Simulation summary

We ran HISS on Cu2CdVS2Se2 in #42 and found that its largest local spin magnetic moment μ_spin is 1.135 Bohr magnetons. We ran r2SCAN meta-GGA on WMnFeAl in #216 (biaxially strained by +2% in the (001) plane) (remark: without LO-TO splitting) and found that its maximum zone-center phonon frequency (no LO-TO splitting) is 362 1/cm.